Computed values

With HSE06, we obtain for Fe₅Ni₄Ir₂Ga (P1, triclinic) a theoretical band gap of 0.00 eV.
Calculations on BaGa₂Ge₂(100) surface (I4/mmm, tetragonal) (film 8.9 angstroms in thickness) with HSE06 yield a work function of 3.81 eV.
With HSE06, we obtain for silicon incorporated on the arsenic sublattice (SiAs) in PtPd₅As (P4/mmm, tetragonal) (1 in every 4 substituted) a substitution energy of -0.92 eV.
With PBEsol, we obtain for a neutral vacancy on the cadmium sublattice (VCd) (site 2 of 3) in CdZnS₂ (P3m1, trigonal) (supercell of 36 atoms) a theoretical widest gap near the Fermi level of 1.247 eV and a theoretical gap between filled and empty levels of 0.000 eV.
Calculations on TiTaGe (I4/mmm, tetragonal) with vdW-DF3-opt1 yield a density of states within about 0.4 eV of the Fermi level of 0.641 states/eV per atom.
With r2SCAN+rVV10, we obtain for a neutral hydrogen interstitial (Hᵢ) in SrIrRhO₆ (P312, trigonal) (supercell of 27 atoms) a density of states within about 0.4 eV of the Fermi level of 0.389 states/eV per atom, a spin polarisation near the Fermi level of 8.20 %, a net spin moment of the cell of 7.038 μB and a largest spin moment on one atom of 0.990 μB.
With BEEF-vdW, we obtain for S substituting for P in CeRu2P2 (I4/mmm) (1 in 10) a substitution energy of 0.87 eV.
Calculations on Fe₂Co₂Ge(0001) surface (R3̄m, rhombohedral) (film 12.4 angstroms in thickness) with HSE06 yield a theoretical band gap of 0.00 eV.